Computed values

| Compound | Case | Method | Remark | Result |
|---|---|---|---|---|
| cyclo[C(CH3)(SiH3)CHCHCHCH]* dissociating to (MeCp)* + SiH3* on the silicon-terminated ZrSi2(021) surface (axes c < a < b) | - | RPBE//rev-vdW-DF2 | not checked against measurements | ΔrE for separately adsorbed species -1.26 eV |
| the reaction chd* → cyclo[CH2CHCHCHCHCH]* + H* on Cu(111) | chd: 1,3-cyclohexadiene | RPBE//rev-vdW-DF2 | not checked against measurements | ΔrE for separately adsorbed species 0.40 eV |
| the reaction cyclo[CH(SiH3)CHCHCHCH]* → (Cp)* + SiH3* on Si-terminated Mo5Si3(110) | - | RPBE//rev-vdW-DF2 | not checked against measurements | ΔrE for separately adsorbed species -0.36 eV |
| the reaction CH2CHCH2* + O* → CH2CCH2* + OH* on Pt(111) | - | rev-vdW-DF2 | not checked against measurements | ΔrE for separately adsorbed species 0.23 eV |
| CHCHCCHO(ads) → CHCHCCO(ads) + H(ads) on the Rh(100) surface | - | RPBE//rev-vdW-DF2 | not checked against measurements | ΔrE for separately adsorbed species 0.00 eV |
| the reaction CH2CH2CO* → CHCH2CO* + H* on Ir(100) | - | r2SCAN+rVV10//rev-vdW-DF2 | not checked against measurements | ΔrE for separately adsorbed species -0.30 eV |
| CH3* → CH2* + H* on RhAl(110), Al/Rh termination, 7.9 CH3 per nm² precoverage | in-plane cell area 1.01 nm² | rev-vdW-DF2 | not checked against measurements | ΔrE for separately adsorbed species 0.26 eV |
| GaN(0001):OH/H2O (3:1 over the surface Ga atoms) | reaction O-H* + ZnEt2 → O-ZnEt* + C2H6 (first ligand exchange), A = 1.05 nm² per surface cell | HSE06-D3(BJ)//r2SCAN+rVV10 | not checked against measurements; other bonds change too; the polar slab has an unscreened field | E_rxn (separated products vs. separated reactants) -2.45 eV; E(adsorbed products) − E(separated reactants), before desorption -2.69 eV; ΔE_des of the gaseous product 0.24 eV |
| Co(CH2CHCH2)(CO)3* dissociation into Co(CH2CHCH2)(CO)2* and CO* on the Co/Si-terminated CoSi2(110) surface | - | RPBE//rev-vdW-DF2 | this method puts whole depositions too far uphill; an adsorbed state has a lower form, perhaps behind a barrier | ΔrE for separately adsorbed species -2.10 eV |
| amorphous Ta2O5 with 4.7 OH per nm² | reaction O-Zr(NMe2)3* + H2O → O-Zr(NMe2)2(OH)* + HNMe2 (co-reactant's ligand exchange; following O-H* + Zr(NMe2)4 → O-Zr(NMe2)3* + HNMe2; the grafted Zr is bonded to two O and one OH of the surface), 1.27 nm² cell | HSE06-D3(BJ)//r2SCAN+rVV10 | not checked against measurements; one patch of a glass that a learned potential made; other bonds change too; the reference surface relaxed to a lower form; the starting fragment isn't quite the equation's | E_rxn (separated products vs. separated reactants) -0.85 eV; E(adsorbed products) − E(separated reactants), before desorption -1.67 eV; ΔE_des of the gaseous product 0.83 eV |
| TeO2 (amorphous) | reaction Te-O + H2O → Te-OH + H-O of one molecule with one Te-O bond, on average for 3 bonds taken as representative | r2SCAN+rVV10 | this method missed its lab check on reaction energies; a learned potential made the glass; many such bonds gave no path; at some sites the attacked bond doesn't fully break | ΔEr with respect to the isolated gas molecule and the empty glass host (exothermic if < 0) 0.15 eV |
| amorphous SiO_x (x = 1.75) in a supercell of composition Si40O70 | reaction Si-Si + HCl → Si-Cl + H-Si of one molecule with one Si-Si bond, at one representative 2.38 Å bond, attacked Si coordinated to 3 O and 1 Si, leaving Si coordinated to 3 O and 1 Si at 107°, 108° and 118° to that bond | r2SCAN on r2SCAN+rVV10 geometries | the same calculation in r2SCAN+rVV10 missed its lab check on reaction energies; the glass is a bond-switching model | ΔEr with respect to the isolated gas molecule and the empty glass host (exothermic if < 0) 0.41 eV |
| reaction Cu(acac)2* → Cu(CH3C(O)CHC(CH2)O)(acac)* + H* on Al/Cu-terminated η2-CuAl(001) (axes b < c < a) | acac: acetylacetonate | r2SCAN+rVV10//rev-vdW-DF2 | this method puts whole depositions too far uphill | ΔrE for separately adsorbed species -0.74 eV |
| otherwise H-saturated Si(111) | reaction F* + H* → HF(g) (recombinative desorption) at two neighbouring top atoms (Si-F and Si-H), A = 1.15 nm² per surface cell | RPBE//r2SCAN+rVV10 | not checked against measurements | energy of reaction to the separated products 2.96 eV |
| Co(tmeda)Cl2(ads) + B(ads) → Co(tmeda)Cl(ads) + BCl(ads) on Co(0001) | tmeda: tetramethylethylenediamine | rev-vdW-DF2 | this method puts whole depositions too far uphill; a bond is so stretched that an adsorbate may be little more than its pieces; a pose with a barely broken bond is lower | ΔrE for separately adsorbed species -0.28 eV |
| InGaZnO4 (amorphous) | reaction Ga-O + HBr → Ga-Br + H-O of one molecule with one Ga-O bond, scission of one typical 1.84 Å bond, first shell of attacked Ga: 4 O, of departing O: 2 Ga + 1 Zn, O-centered angles involving this bond 115° and 122° | r2SCAN on r2SCAN+rVV10 geometries | the same calculation in r2SCAN+rVV10 missed its lab check on reaction energies; a learned potential made the glass; other bonds change too; the search is unsure in glasses with a metal; the molecule splits at another bond first; the attacked bond doesn't fully break | ΔEr with respect to the isolated gas molecule and the empty glass host (exothermic if < 0) 2.13 eV |
| CH3NH2* dissociation into CH3* and NH2* on the Si/Ti-terminated Ti5Si3(0001) surface | - | RPBE//rev-vdW-DF2 | not checked against measurements; the program warned about an electronic state | ΔrE for separately adsorbed species -1.41 eV |
| 2×1 reconstruction of the clean Ge(001) surface | reaction Al(CH3)3(g) → Al(CH3)2* + CH3* (dissociative adsorption; the two halves go to the two atoms of one dimer) at whichever two nearby dimer atoms give the lowest path (bare Ge and bare Ge), A = 2.56 nm² per surface cell | rev-vdW-DF2//r2SCAN+rVV10 | not checked against measurements | E(product) − E(separated reactants) -1.54 eV |
| LaAlO3 (amorphous) | reaction Al-O + HCl → Al-Cl + H-O of one molecule with one Al-O bond, scission of one typical 1.76 Å bond, first shell of attacked Al: 4 O, of departing O: 2 Al + 1 La, O-centered angles involving this bond 120° and 134° | rev-vdW-DF2 on r2SCAN+rVV10 geometries | the same calculation in r2SCAN+rVV10 missed its lab check on reaction energies; a learned potential made the glass; other bonds change too; the search is unsure in glasses with a metal; the molecule falls apart with no barrier; the attacked bond doesn't fully break | ΔEr with respect to the isolated gas molecule and the empty glass host (exothermic if < 0) 0.82 eV |
| La2Si2O7 (amorphous) | reaction Si-O + HCl → Si-Cl + H-O of one molecule with one Si-O bond, min. found across such bonds | r2SCAN on r2SCAN+rVV10 geometries | the same calculation in r2SCAN+rVV10 missed its lab check on reaction energies; a learned potential made the glass; the search is unsure in glasses with a metal; includes a lasting rearrangement of the glass | ΔEr with respect to the isolated gas molecule and the empty glass host (exothermic if < 0) 0.29 eV |
| fluorine-covered α-cristobalite SiO2(101) at 4.9 F atoms/nm² | etch step (*O)2SiF2 + CF3(g) → (*O)SiF2• + *OCF3 (CF3• breaking the Si-O back bond, from the O side; once the site has reacted with 1 HF), simulation cell of 1.63 nm² | HSE06-D3(BJ)//r2SCAN+rVV10 with a ωB97M-V cluster correction | not checked against measurements; other bonds change too | energy change on forming the product from the separated reactants 0.03 eV |
| otherwise bare GaAs(110) | reaction CH3* → CH2* + H* (decomposition of an adsorbed fragment; the group's H moves to a surface Ga atom that is two bonds from its site, and its C atom bonds to a surface As atom that is bonded to its site) at two bonded surface atoms (Ga-CH3 and As-H), A = 1.35 nm² per surface cell | RPBE//r2SCAN+rVV10 | not checked against measurements | reaction energy 1.41 eV |
| surface reaction CH3CH2I_ads → CH3CHI_ads + H_ads on Ru(0001) with 11.8 × 10¹⁴ cm⁻² of preadsorbed F | in-plane cell area 1.02 nm² | RPBE//rev-vdW-DF2 | not checked against measurements | ΔrE for separately adsorbed species 2.20 eV |
| SiH3Cl* → SiH2Cl* + H* on the Si-terminated NbSi2(10-12) surface with 3.9 N(CH3)2/nm² preadsorbed | in-plane cell area 1.53 nm² | r2SCAN+rVV10//rev-vdW-DF2 | not checked against measurements; an adsorbed state may be short-lived | ΔrE for separately adsorbed species -0.97 eV |
| Al(CH3)2I* → Al(CH3)2* + I* step on Al-terminated D0₂₃-ZrAl3(110) | - | r2SCAN+rVV10//rev-vdW-DF2 | this method puts whole depositions too far uphill | ΔrE for separately adsorbed species -0.24 eV |
| SiClF* dissociation to SiF* + Cl* over Si-terminated HfSi(210) (lattice constants b < c < a) | - | RPBE//rev-vdW-DF2 | not checked against measurements | ΔrE for separately adsorbed species -0.02 eV |
| adsorbate-free GaSb(110) | etch step (*Sb)2(*SbBr)GaBr → the surface without it + GaBr(g) (GaBr leaving; once the site has reacted with 1 Br2), surface area of 1.58 nm² per cell | RPBE//r2SCAN+rVV10 | not checked against measurements | E_rxn to the isolated products 0.87 eV; energy change on desorption of the gaseous product 0.43 eV |
| hydroxylated monoclinic HfO2(-111) with 2.3 terminal and 2.3 bridging OH/nm² | reaction O-H* + O-Ti(OiPr)3* → (O)2Ti(OiPr)2* + iPrOH (later ligand exchange; following O-H* + Ti(OiPr)4 → O-Ti(OiPr)3* + iPrOH; the grafted Ti is bonded to two O of the surface), A = 1.31 nm² per surface cell | RPBE//r2SCAN+rVV10 | not checked against measurements | energy of reaction to the separated products 1.75 eV; energy of reaction to the separated products, best of the sites examined 1.19 eV; ΔE_rxn (adsorbed products, before desorption) 1.77 eV; ΔE_des of the gaseous product -0.02 eV |
| clean (10-10) face of ZnO in the wurtzite structure | etch step (*F)(*O)3ZnF → the surface without it + ZnF2(g) (ZnF2 leaving; once the site has reacted with 2 HF), simulation cell of 1.34 nm² | r2SCAN+rVV10 | not checked against measurements; it's only for a move to another site | ΔE to the adsorbed products, before desorption 1.75 eV |
| RuF5(ad) + Al(CH3CH(CH2)CH3)2(ad) → RuF4(ad) + Al(CH3CH(CH2)CH3)2F(ad) on RuAl(100) (Al-terminated) | - | optB88-vdW//rev-vdW-DF2 | this method puts whole depositions too far uphill | ΔrE for separately adsorbed species -2.63 eV |
| otherwise H-covered Si(001)-2×1, with its top layer of Ge | reaction SnH2* → Sn* + H2(g) (elimination from an adsorbed fragment; the group's H leaves with one of its own H atoms) bridging the two atoms of one dimer (Ge and Ge), in-plane supercell area of 2.36 nm² | RPBE//r2SCAN+rVV10 | not checked against measurements | ΔE_rxn (to separated products) -0.20 eV |
| amorphous GeSe | reaction Ge-Se + H2 → Ge-H + H-Se of one molecule with one Ge-Se bond, at one 2.48 Å bond picked for a low transition state, with the attacked Ge bonded to 2 Se and 2 Ge, and the leaving Se to 2 Ge at an angle of 86° to the bond | r2SCAN+rVV10 | this method missed its lab check on reaction energies; a learned potential made the glass; other bonds change too | ΔEr with respect to the isolated gas molecule and the empty glass host (exothermic if < 0) 0.38 eV |